First-principles data

HSE06@PBE predicts that OPb (Cmc2₁) (using the SnO cell parameters) has a computed bandgap of 2.4 eV. Experiment gives unstrained OPb (phase not stated) a band gap of 1.9 eV (298 K).
HSE06@PBE gives GeMg₂N₄Sn (Pc) (+2% axial strain along [001] at fixed cross-section) a computed bandgap of 2.9 eV.
B3LYP predicts that La2O2S (P-3m1) (on the lattice of Ho2O2S) has a computed bandgap of 4.8 eV.
HSEsol predicts that SSeTe₆Zr₄ (Pm) has a computed bandgap of 0.0 eV.
DFT-LDA gives B2 RhY (-2.25% uniaxial strain parallel to [001]) a computed bandgap of 0.0 eV.
PW91 predicts that Cu2CoMnO4 (I-4m2) has a computed bandgap of 0.0 eV.
GLLB-SC predicts that SnSiS2Se2 (C2) (+1.5% biaxial strain in the (001) plane) has a computed bandgap of 3.0 eV.
DFT (PBEsol) predicts that CsGaO2 (Fd-3m) (at 10 GPa) has a computed bandgap of 3.9 eV.